compound, symmetry, system, theory, result, measured
CaSiN2 (calcium silicon nitride), "I-42d, tetragonal", -, r2SCAN meta-GGA, density 3.33 g/cc; formation energy with respect to competing phases -50 meV/atom; cohesive energy 5.51 eV atom⁻¹, -
baddeleyite-type hafnia, -, spin polarisation off, DFT (PBE), density 9.85 g/cc; cohesive energy 7.68 eV atom⁻¹, "HfO2 (monoclinic, P21/c): cohesive energy = 7.81 eV per atom (atomization enthalpy at 298 K, thermochemical cycle); HfO2 (monoclinic, baddeleyite type, P21/c): density = 10.108 g/cm³ (298 K, X-ray density)"
Rb2SbCl6, "P4/mmm, tetragonal", -, r²SCAN+D3, density 3.27 g/cc; formation energy with respect to competing phases -16 meV/atom; electronic DOS g(E_F) 0.37 per eV per atom, -
LaN (lanthanum nitride), "Fm-3m, cubic", -, r²SCAN+rVV10, density 6.86 g/cc; cohesive energy 6.10 eV atom⁻¹, "LaN (cubic, Fm-3m): density = 6.85 g/cm³ (theoretical density)"
BaBeB2O5, "P21, monoclinic", -, r2SCAN meta-GGA, density 4.02 g/cc; formation energy with respect to competing phases 94 meV/atom; cohesive energy 6.44 eV atom⁻¹, -
Dy4Os7Sn6, "Im-3m, cubic", -, r2SCAN meta-GGA, density 13.56 g/cc; formation energy with respect to competing phases 211 meV/atom; electronic DOS g(E_F) 0.84 per eV per atom, -
YNi2Sn2, "P4/nmm, tetragonal", -, r2SCAN meta-GGA, density 7.72 g/cc; formation energy with respect to competing phases 12 meV/atom; cohesive energy 4.49 eV atom⁻¹; electronic DOS g(E_F) 0.50 per eV per atom, -
CsTi3Sb5, P6/mmm, -, DFT (PBE), density 5.36 g/cc; formation energy with respect to competing phases -5 meV/atom; cohesive energy 3.79 eV atom⁻¹; electronic DOS g(E_F) 0.52 per eV per atom, -